Computed values

PtTeSeS3 [P-1] / r2SCAN+rVV10 (remark: doubtful: the gap is so narrow that the bands may be inverted) / mean electron mass: 0.35 electron masses
(110) Y2ZrAs3 surface [I4/mmm], film thickness 11.3 Å / HSE06 hybrid DFT / computed band gap: 0.00 eV
InGa3Te2Se2 [Cm], sheet, 1 layer / HSE06+D3 (remark: doubtful) / ionization potential: 5.75 eV
MgAg8In2 [C2/m], (100) surface, 14.3 Å film / DFT (PBEsol) / surface energy: 0.97 J/m²
Pb3O4 [Pbam], Mn substituting for Pb (site 2 of 2), 1 in 12 / SCAN (remark: doubtful: the moment doesn't fit the electron count, so bands are partly filled on this k-mesh) / net spin moment of the cell: 3.554 μB / largest spin moment on one atom: 3.522 μB
(110) ordered Hg0.5Zn0.5O surface [I-42d], film thickness 5.3 Å / PBEsol+D3(BJ) / electron affinity: 4.28 eV
Hf4CuGaC2 [P-6m2], Ga_{Hf} (q = 0) defect (site 2 of 2), 32-atom simulation cell, with respect to the elemental phases / PET-MAD-S 1.6 (machine-learned potential) / defect formation energy: 2.08 eV
In4Ga3P3As4 [Cm], P_{Ga} (q = 0) defect (site 1 of 3), 42-atom host supercell / N12 (remark: doubtful) / net spin moment of the cell: 0.168 μB / largest spin moment on one atom: 0.021 μB
(110) Co3Cu2Al8 surface [Cmmm], film thickness 6.5 Å / HSE06 hybrid DFT / density of states within about 0.2 eV of the Fermi level: 0.458 states/eV per atom
NiAu2In [P4/mmm], Cu_{Au} defect, 1-in-16 replacement / DFT (PBEsol) / density of states within about 0.4 eV of the Fermi level: 0.465 states/eV per atom
Zr3Nb2CN4 [Cm], neutral C-on-N antisite (site 1 of 4), 30-atom cell / r2SCAN meta-GGA / mean outward shift of the defect site's first shell of neighbours: -0.050 Å / largest shift of a host atom: 0.107 Å
ordered InP0.2As0.6Sb0.2 [C2], S_{As} defect (site 2 of 3), 1-in-9 replacement / DFT-LDA / computed gap between filled and empty levels: 0.000 eV
Co2CrS4 [P-42m] / rVV10 / energy of formation: -0.57 eV per atom
ordered Zr0.5Ti0.5Si2 [P-1] / WC (remark: doubtful: it includes the strain energy of another functional's geometry) / energy of formation: -0.66 eV per atom
(110) Ti5Mo surface [P-1], film thickness 7.9 Å / r2SCAN meta-GGA / work function: 3.86 eV
In2AlN3 [P3m1], S_{N} defect (site 2 of 6), 1-in-18 replacement / r2SCAN meta-GGA / lattice constant a: 3.419 Å / lattice constant c: 17.00 Å / mean distance from the doped site to its 4 nearest neighbours: 2.485 Å / change in volume per atom: 3.556 %
VIn4 [Im-3m] / MACE-MPA-0 (machine-learned potential) / shear modulus (Hill average): 31.19 GPa / Young's modulus (Hill average): 78.37 GPa / elastic constant C11: 91.57 GPa / elastic constant C12: 34.59 GPa / elastic constant C44: 33.14 GPa / highest zone-centre vibration of the computed cell: 232.3 cm⁻¹
(100) BaAu2SnSb surface [I-4m2], film thickness 7.1 Å / DFT (PBEsol) / density of states within about 0.2 eV of the Fermi level: 0.537 states/eV per atom
Cu2CdSnS2Se2 [Fmm2], Bi_{Sn} defect, 1-in-4 replacement / optB86b-vdW (remark: doubtful: it includes the strain energy of another functional's geometry) / substitution energy: 1.06 eV
Pt3PdCo2Si6 [Pmm2] / PET-OMat-S (machine-learned potential) / energy of formation: -0.52 eV per atom
Sc8Se [P-62m], v_{Sc} (q = 0) defect (12-fold site), 27-atom host supercell / r2SCAN meta-GGA / density of states within about 0.4 eV of the Fermi level: 1.084 states/eV per atom
Ru2CoNiGe4 [Cm], (010) surface, 9.3 Å film / r2SCAN meta-GGA / work function: 4.85 eV
V2Pt3 [I4/mmm], Ni_{Pt} defect (next to 8 Pt and 4 V), 1-in-15 replacement / HSE06 hybrid DFT / density of states within about 0.4 eV of the Fermi level: 0.520 states/eV per atom
(100) V2Ni3 surface [Cmcm], film thickness 19.0 Å / r2SCAN meta-GGA / net moment: 0.52 μB per atom
(11-20) Pd2Cu7 surface [P-31m], film thickness 4.5 Å / HISS (remark: doubtful) / density of states within about 0.2 eV of the Fermi level: 0.159 states/eV per atom
Mn3FeCo4 [Pmm2] / MEAM (force field) / shear modulus (Hill average): 56.11 GPa / Young's modulus (Hill average): 152.3 GPa / highest zone-centre vibration of the computed cell: 296.9 cm⁻¹ / energy of mixing from Mn3Fe5 and Mn3Co5 in the Pmm2 structure: -36.25 meV/atom / Poisson's ratio (Hill average): 0.357 / longitudinal speed of sound in a polycrystal: 5.552 km/s
C7NH3Se [P1] / DD-RSH-CAM / computed band gap: 2.74 eV
(001) MgB2C2 surface [Pnnm], film thickness 9.7 Å / DFT (PBEsol) / ionization potential: 5.09 eV
Y3SeS2 [P-3m1], Hf substituting for Y (next to 6 S), 1 in 12 / r2SCAN+SOC / substitution energy: 2.32 eV
Pb5HgTe6 [C2/m], v_{Te} (q = 0) defect (site 2 of 2), 36-atom simulation cell, with respect to the elemental phases / HSE06 hybrid DFT (remark: doubtful: it includes the strain energy of another functional's geometry) / defect formation energy: 1.69 eV
lithium hexahydridoplatinate(IV) [Fm-3m], (111) facet, film thickness 11.4 Å / WC (remark: doubtful: it includes the strain energy of another functional's geometry) / surface energy: 0.22 J/m²
beta-MoB2 [R-3m], Cd substituting for Mo, 1 in 8 / AM05 / density of states within about 0.4 eV of the Fermi level: 0.257 states/eV per atom